RPBE//rev-vdW-DF2 predicts that the reaction SiCl* → Cl* + Si* on Ru/Si-terminated CsCl-type RuSi(110) has a barrier height from the adsorbed reactant to the transition state of 1.05 eV.

optB88-vdW//rev-vdW-DF2 predicts that the carbon-depositing step CCHCHCCHC* → CHCCHCHC* + C* on the (10-11) face of ruthenium (remark: the same calculation in rev-vdW-DF2 missed its lab check; the barrier may be too low, as DFT didn't follow the whole path) has a barrier height from the adsorbed reactant to the transition state of 1.32 eV.

optB88-vdW//rev-vdW-DF2 predicts that the reaction HCOOH* → HCO* + OH* on Mo(110) precovered with 10.7 O per nm² (1.12 nm² cell) (remark: the same calculation in rev-vdW-DF2 missed its lab check on clean surfaces' barriers; the layer rearranges into a lower form than its reference; the layer has a lower arrangement that the search missed; the barrier may be far too high, as the path may not begin at the reactant's lowest pose; counts from the reactant's rearranged layer; the top may be too high, as its layer is in a higher form than the reactant's) has a barrier height from the adsorbed reactant to the transition state of 0.85 eV.

optB88-vdW//rev-vdW-DF2 predicts that the reaction Ta(HN(CH3)2)N* → TaN* + HN(CH3)2* on N-terminated ε-TaN(10-11) (remark: the same calculation in rev-vdW-DF2 missed its lab check) has a barrier height from the adsorbed reactant to the transition state of 0.79 eV.

optB88-vdW//rev-vdW-DF2 predicts that CH3NH2_ad → CH2NH2_ad + H_ad on PtSi (011) (Si-terminated, axes b < a < c) (remark: the same calculation in rev-vdW-DF2 missed its lab check; the barrier may be too low, as DFT didn't follow the whole path; a much lower path may exist) has a barrier height from the adsorbed reactant to the transition state of 1.52 eV and an ETS − E(gas-phase reactant) of 0.03 eV.

optB88-vdW//rev-vdW-DF2 gives SiF3N(CH3)2(ads) → SiF2N(CH3)2(ads) + F(ads) on tetragonal MoSi2(110) (Mo/Si termination) (remark: the same calculation in rev-vdW-DF2 missed its lab check; DFT didn't follow the whole path) a barrier height from the adsorbed reactant to the transition state of 0.43 eV and an ETS − E(gas-phase reactant) of -0.39 eV.

r2SCAN+rVV10//rev-vdW-DF2 gives AlH2(CH2CHCH2)(ads) → AlH(CH2CHCH2)(ads) + H(ads) on NiAl(110) with mixed Al/Ni termination (remark: the same calculation in rev-vdW-DF2 missed its lab check) a barrier height from the adsorbed reactant to the transition state of 0.03 eV and an ETS − E(gas-phase reactant) of -2.42 eV.

r2SCAN+rVV10//rev-vdW-DF2 gives cyclo[CH(SiCl2)CHCHCHCH]* ⟶ (Cp)* + SiCl2* on CoSi2(111) with Si termination (remark: the same calculation in rev-vdW-DF2 missed its lab check) a barrier height from the adsorbed reactant to the transition state of 0.42 eV.

optB88-vdW//rev-vdW-DF2 gives the reaction Rh(acac)(cod)* → Rh(cyclo[CH2CH2CHCHCH2CHCHCH])(acac)* + H* on Rh(211) (acac: acetylacetonate, cod: 1,5-cyclooctadiene) (remark: the same calculation in rev-vdW-DF2 missed its lab check) a barrier height from the adsorbed reactant to the transition state of 0.78 eV and an ETS − E(gas-phase reactant) of -2.24 eV.

optB88-vdW//rev-vdW-DF2 predicts that the dissociation of adsorbed CH3CO into adsorbed CH2CO and H on Ir(211) (remark: the same calculation in rev-vdW-DF2 missed its lab check) has a barrier height from the adsorbed reactant to the transition state of 1.11 eV.

optB88-vdW//rev-vdW-DF2 gives Al(CH3)ClF(ads) → Al(CH3)F(ads) + Cl(ads) on IrAl(110) with mixed Al/Ir termination (remark: the same calculation in rev-vdW-DF2 missed its lab check) a barrier height from the adsorbed reactant to the transition state of 0.36 eV and an ETS − E(gas-phase reactant) of -1.73 eV.

RPBE//rev-vdW-DF2 gives the reaction Ti(CH3CH(CH3)OH)(CH3CH(CH3)O)2(NH)* → Ti(CH3CH(CH3)O)2(NH)* + CH3CH(CH3)OH* on N/Ti-terminated TiN(100) a barrier height from the adsorbed reactant to the transition state of 0.39 eV.

optB88-vdW//rev-vdW-DF2 predicts that the reaction CH3N* → CH3* + N* on Si/Ti-terminated C54-TiSi2(131) (axes a < b < c) (remark: the same calculation in rev-vdW-DF2 missed its lab check) has a barrier height from the adsorbed reactant to the transition state of 1.50 eV.

r2SCAN+rVV10//rev-vdW-DF2 predicts that the reaction H2O* → OH* + H* on Al-terminated Al3Ti(110) (remark: the same calculation in rev-vdW-DF2 missed its lab check) has a barrier height from the adsorbed reactant to the transition state of 0.62 eV and an ETS − E(gas-phase reactant) of 0.02 eV.

r2SCAN+rVV10//rev-vdW-DF2 gives the reaction Al(N(CH3)2)2(iPr-amd)* → Al(N(CH3)2)2* + iPr-amd* on Al/Co-terminated CoAl(110) (iPr-amd: N,N'-diisopropylacetamidinate) (remark: the same calculation in rev-vdW-DF2 missed its lab check; the slab's lower magnetic state isn't used) a barrier height from the adsorbed reactant to the transition state of 0.00 eV and an ETS − E(gas-phase reactant) of -2.07 eV.

r2SCAN+rVV10//rev-vdW-DF2 predicts that CHCCHCHCHC* → CCHCHCHC* + CH* on Cu(111) (remark: the same calculation in rev-vdW-DF2 missed its lab check) has a barrier height from the adsorbed reactant to the transition state of 1.85 eV.

optB88-vdW//rev-vdW-DF2 gives the reaction Mo(NH)Cl4* → MoCl4* + NH* on Mo/N-terminated β-Mo2N(001) (remark: the same calculation in rev-vdW-DF2 missed its lab check) a barrier height from the adsorbed reactant to the transition state of 1.08 eV.

RPBE//rev-vdW-DF2 predicts that the dissociation of adsorbed SiCl2SiCl3 into adsorbed SiCl3 and SiCl2 on the Si-terminated Mo3Si(110) surface has a barrier height from the adsorbed reactant to the transition state of 0.50 eV.

rev-vdW-DF2 predicts that the reaction (Cp)* → CHCHCHCHCH* on Ni-terminated δ-Ni2Si(100) (axes b < a < c) (remark: this method missed its lab check) has a barrier height from the adsorbed reactant to the transition state of 1.07 eV.

optB88-vdW//rev-vdW-DF2 predicts that the reaction Ti(cyclo[CCHCHCHCHCH])(C6H6)* → Ti(C6H6)* + cyclo[CCHCHCHCHCH]* on Al-terminated γ-TiAl(110) (remark: the same calculation in rev-vdW-DF2 missed its lab check; the program warned about an electronic state) has a barrier height from the adsorbed reactant to the transition state of 0.16 eV.

optB88-vdW//rev-vdW-DF2 predicts that the reaction Al(acac)(CH3)* → Al(acac)* + CH3* on Al-terminated θ-CuAl2(001) (acac: acetylacetonate) (remark: the same calculation in rev-vdW-DF2 missed its lab check) has a barrier height from the adsorbed reactant to the transition state of 1.53 eV.

r2SCAN+rVV10//rev-vdW-DF2 predicts that the reaction cyclo[C(CCH2)CCHCHCH]* → cyclo[C(C)CCHCHCH]* + CH2* on Ni/Si-terminated NiSi(111) (remark: the same calculation in rev-vdW-DF2 missed its lab check; the barrier may be too low, as DFT didn't follow the whole path) has a barrier height from the adsorbed reactant to the transition state of 1.62 eV.

rev-vdW-DF2 gives the reaction Ni(CH2CHCH2)2* → Ni(CH2CHCH2)* + CH2CHCH2* on Si-terminated NiSi2(111) (remark: this method missed its lab check) a barrier height from the adsorbed reactant to the transition state of 0.17 eV and an ETS − E(gas-phase reactant) of -2.73 eV.

r2SCAN+rVV10//rev-vdW-DF2 gives SiH2OCH3* → SiHOCH3* + H* on the Si-terminated NbSi2(10-12) surface (remark: the same calculation in rev-vdW-DF2 missed its lab check; the surface itself rearranges) a barrier height from the adsorbed reactant to the transition state of 0.41 eV.

optB88-vdW//rev-vdW-DF2 predicts that the dissociation of adsorbed CFO into adsorbed CF and O on W(110) (remark: the same calculation in rev-vdW-DF2 missed its lab check) has a barrier height from the adsorbed reactant to the transition state of 0.23 eV.

r2SCAN+rVV10//rev-vdW-DF2 predicts that the reaction Zr(N(CH3)2)2* → Zr(N(CH3)2)* + N(CH3)2* on Si-terminated ZrSi2(021) (axes c < a < b) (remark: the same calculation in rev-vdW-DF2 missed its lab check) has a barrier height from the adsorbed reactant to the transition state of 0.97 eV.

r2SCAN+rVV10//rev-vdW-DF2 gives the reaction Rh(Cp)* → Rh* + (Cp)* on Al/Rh-terminated RhAl(110) (remark: the same calculation in rev-vdW-DF2 missed its lab check; a much lower path may exist; DFT didn't follow the whole path) a barrier height from the adsorbed reactant to the transition state of 1.97 eV.

RPBE//rev-vdW-DF2 predicts that *(CH3)3CN → *CH3C(CH2)(CH3)N + *H on t-WSi2(112) (tetragonal phase, Si-terminated) has a barrier height from the adsorbed reactant to the transition state of 1.69 eV.

rev-vdW-DF2 gives the dissociation step *SiHCH3 → *CH3 + *SiH on the (100) facet of CoSi terminated by both Co and Si (remark: this method missed its lab check) a barrier height from the adsorbed reactant to the transition state of 0.99 eV.